Compound & Symmetry & System & Method & Remark & Result & experiment \\
\hline
RbPdBi & P213 & - & r2SCAN+rVV10 & - & density 6.72 g/cm³; energy above competing phases 88 meV/atom; cohesive energy 2.92 eV/atom; states at Fermi level 0.26 per eV per atom & - \\
BaCaCdSb$_2$ & #36 & - & r2SCAN+rVV10 & - & static dielectric constant 17.7 & - \\
BaYAgTe$_3$ & #63 & gap: HSE06, wavelength: 589, thickness: 500 & r2SCAN with spin-orbit coupling, by independent particles and with the shift to HSE06's gap, at long wavelengths & - & long-wave refractive index by independent particles with spin-orbit coupling 2.81; long-wave birefringence by independent particles with spin-orbit coupling 0.069 & - \\
L12 Zr$_3$Al & - & - & DFT (PBEsol) & - & formation energy -0.32 eV/atom & - \\
Sc$_2$Se$_3$ (scandium(III) selenide) & #148 & - & DFT (PBEsol) & without LO-TO splitting & highest zone-center phonon 312 cm-1 & - \\
KBi$_3$O$_6$ & #146 & - & DD-RSH-CAM with spin-orbit coupling & - & calculated band gap 2.13 eV & - \\
KGdS$_4$ & #125 & - & time-dependent LDA & - & main peak of electron energy loss by TDDFT 18.7 eV & - \\
Li$_2$Cd$_2$Zn & #166 & - & r2SCAN meta-GGA & - & formation energy -0.21 eV/atom & - \\
orthorhombic barium orthosilicate & #62 & - & r2SCAN, of the electrons alone, at long wavelengths & - & refractive index 1.829; birefringence 0.029 & refractive index = 1.83 (at 589 nm, greatest principal value) \\
AcIn$_3$ & #221 & - & r2SCAN meta-GGA & - & volume 29.5 Å³/atom & - \\
LuIn4P5S20 & C2 & - & an optimally tuned hybrid with spin-orbit coupling & - & calculated band gap 3.98 eV & - \\
KCaAs & #129 & - & r2SCAN+rVV10 & - & calculated least direct gap 2.09 eV & - \\
RuOsAl$_2$ & #225 & wavelength: 633, thickness: 10 & PBEsol, for the best-conducting or the mean polarisation & - & energy of the lowest plasmon for the best-conducting or the mean polarisation 2.15 eV & - \\
Rb2CaSnF6 & Fm-3m & - & r2SCAN meta-GGA & - & volume 19.1 Å³/atom & - \\
defect chalcopyrite mercury gallium selenide & - & - & evGW0 & - & calculated band gap 2.20 eV & band gap = 1.95 eV (single crystal, photoelectric measurements) \\
LaRuGe & P4/nmm & - & DFT (PBEsol) & - & resistivity at 300 K 54.6 μΩ cm & - \\
Ga2PSCl & Pmn21 & - & r2SCAN+D4 & - & formation energy -0.86 eV/atom & - \\
SrAu$_3$Ge & #99 & - & DFT (PBE) & - & magnetic moment 0.00 μB/atom & - \\
ScSiB & #187 & - & r2SCAN meta-GGA & - & formation energy -0.70 eV/atom & - \\
Cu$_8$P$_4$H & #221 & - & r2SCAN meta-GGA & - & magnetic moment 0.00 μB/atom & - \\
ThNI (thorium nitride iodide) & #129 & - & r2SCAN meta-GGA & - & electronic permittivity 5.70 & - \\
Ta$_2$S & #129 & - & r2SCAN+rVV10 & - & formation energy -0.70 eV/atom & - \\
Tl$_2$SnTe$_5$ & #140 & - & HSE06 hybrid DFT & - & calculated band gap 0.30 eV & Tl2SnTe5 (phase not stated): band gap = 0.25 eV (Seebeck curve shape) \\
Na$_2$CdSnS$_4$ & #121 & - & r2SCAN meta-GGA & - & magnetic moment 0.00 μB/atom & - \\